formula  symmetry  theory  superconducting temperature by anisotropic Eliashberg theory in r2SCAN [K]  experiment
Sc$_2$VMoC$_4$  P6$_3$/mmc  anisotropic Eliashberg theory in r2SCAN  10.9  -
Ti$_2$NbAlC$_2$  P6$_3$/mmc  anisotropic Eliashberg theory in r2SCAN  0.0  -
Ti$_2$InC  P6$_3$/mmc  anisotropic Eliashberg theory in r2SCAN  0.0  superconducting temperature 3.1 K
KLa$_2$Sc$_2$Ru$_2$As$_2$O$_5$  I4/mmm  anisotropic Eliashberg theory in r2SCAN  0.0  -
BiTh$_3$Te$_2$  P$\bar{3}$m1  anisotropic Eliashberg theory in r2SCAN  0.0  -
nickel diphosphide  Pnnm  anisotropic Eliashberg theory in r2SCAN  0.0  -
Ni2AlSi  Fm-3m  anisotropic Eliashberg theory in r2SCAN  0.5  -
HgIn4Te3  P2/c  anisotropic Eliashberg theory in r2SCAN  2.2  -
Ho$_2$Cu$_2$In  P4/mbm  anisotropic Eliashberg theory in r2SCAN  1.5  -
MgB2  Cmmm  anisotropic Eliashberg theory in r2SCAN  3.8  MgB2 (phase not stated): superconducting temperature 39 K (undoped)
Ba$_4$IrPt  R$\bar{3}$m  anisotropic Eliashberg theory in r2SCAN  0.0  -
TlCu2Se2  I4/mmm  anisotropic Eliashberg theory in r2SCAN  0.0  -
SrTc2Ge2  Imma  anisotropic Eliashberg theory in r2SCAN  1.4  -
rock-salt HfN  Fm-3m  anisotropic Eliashberg theory in r2SCAN  13.8  superconducting temperature 6.6 K (cubic, powder)
Nb$_2$B$_2$C  P$\bar{3}$m1  anisotropic Eliashberg theory in r2SCAN  6.8  -